HISS run on BiO8SbSc2 [Cmmm], (010) facet, thickness t = 10.4 Å finished: theoretical minimum direct band gap = 2.868 eV
DFT (LDA) run on PbSn5Te6 [C2/m], (010) facet, thickness t = 6.7 Å (remark: doubtful: it includes the strain energy of another functional's geometry) finished: surface energy per unit area = 0.6 J m⁻²
PET-OMat-S (machine-learned potential) run on AlMoNb3W [Cm] finished: atomic volume = 17 Å³ per atom
DFT (PBEsol) run on ordered GeHf0.5Ti0.5O3 [R3m] (remark: doubtful) finished: electron band mass = 1.48 m_e
DFT (PBEsol) run on Ba3Cu2O5, thin film exposing the (010) face, thickness ≈ 8 Å, indices referred to the ordered cell, Sr substituted for the outermost Ba finished: average nearest-neighbour interatomic distance = 2.088 Å, thickness t measured between outermost atomic centres = 6.700 Å, nearest-neighbour separation between a substitutional atom and the host film = 2.483 Å
HISS run on CaSb3 [C2/m], point defect v_Ca^×, 32 atoms/cell finished: density of states within about 0.4 eV of the Fermi energy = 0.211 states/eV per atom
MACE-MPA-0 (machine-learned potential) run on HfZr2S2TeSe3 [Cm] (remark: doubtful: it includes the strain energy of another functional's geometry) finished: heat of formation = -1.3 eV per atom
DFT (PBEsol) run on AgFrS [Cmcm], point defect v_Fr^×, 24 atoms/cell (remark: doubtful: the moment doesn't fit the electron count, so bands are partly filled on this k-mesh) finished: total spin moment per cell = 0.764 μ_B, highest spin magnetic moment among all atomic sites = 0.065 μ_B
rev-vdW-DF2 run on Ir2Mg2Si [P4/mbm], (100) facet, thickness t = 9.1 Å finished: E_vac − EF = 4.2 eV
DFT (PBEsol) run on Bi2S2Se [Immm] finished: heat of formation = -0.3 eV per atom
DFT (r2SCAN) run on La2Zn2Zr3 [R3m], (11-20) facet, thickness t = 12.7 Å finished: E_vac − EF = 3.4 eV
PET-OMat-S (machine-learned potential) run on Au5Cu6Pt [Immm], (001) facet, thickness t = 5.9 Å finished: surface energy per unit area = 1.2 J m⁻²
DFT (PBEsol) run on Al4Co2IrNi [R-3m] finished: density of states within about 0.4 eV of the Fermi energy = 0.462 states/eV per atom, electron spin polarization in an energy window around EF = 2.53 %, highest spin magnetic moment among all atomic sites = 0.483 μ_B
DFT (r2SCAN) run on InPd [P213], (001) facet, thickness t = 5.2 Å finished: average nearest-neighbour interatomic distance = 2.664 Å, slab thickness d between the centres of the outermost atoms = 3.485 Å, shortest interatomic distance = 2.620 Å
DFT (PBEsol) run on C3Hf4N [P4/mmm], (110) facet, thickness t = 6.9 Å (remark: doubtful) finished: E_vac − EF = 3.4 eV
r²SCAN+D3(BJ)-ATM run on MgO10P2Sb2 [P1], point defect Ge_P (site 1 of 2), substituted fraction x = 1/6 finished: substitutional energy = 3.3 eV
DFT (r2SCAN) run on Au3Lu [Pmmn] finished: density of states within about 0.4 eV of the Fermi energy = 0.331 states/eV per atom, GH = 35.60 GPa, polycrystalline Young's modulus (Hill) = 97.49 GPa, isotropic Poisson ratio (VRH) = 0.369, longitudinal acoustic velocity (polycrystalline average) = 3.207 km s⁻¹, polycrystalline shear wave velocity = 1.460 km s⁻¹
SCAN run on AsHgSbSr2 [Cmc21] (remark: doubtful: it includes the strain energy of another functional's geometry) finished: heat of formation = -1.0 eV per atom
BEEF-vdW run on Hf3Co2NiSi3 [P3m1], (11-20) surface, 7.9 Å film finished: density of states within about 0.2 eV of the Fermi energy = 0.607 states/eV per atom
hybrid DFT (HSE06) run on A15 SnV3, point defect As_Sn, substituted fraction x = 1/8 finished: density of states within about 0.4 eV of the Fermi energy = 0.786 states/eV per atom
SevenNet-0 (machine-learned potential) run on Mg5Pd6Sn [P2/m], Au substituting for Pd (next to 7 Mg, 6 Pd and 1 Sn), 1 in 12 (remark: doubtful) finished: substitutional energy = 0.4 eV
DFT (PBEsol) run on AuGa2InLa, thin film exposing the (100) face, t_film ≈ 9 Å, surface ∥ parent {100}_tet, Tl replacing the outermost Ga finished: density of states within about 0.2 eV of the Fermi energy = 0.710 states/eV per atom
hybrid DFT (HSE06) run on Hf3Rh2CuGaAl2 [Cm], Sn substituting for Al, 1 in 6 (remark: doubtful: it includes the strain energy of another functional's geometry) finished: substitutional energy = 0.5 eV
OFR2 run on WMoSn [I4/mmm], Nb substituting for Mo, 1 in 10 finished: density of states within about 0.4 eV of the Fermi energy = 0.409 states/eV per atom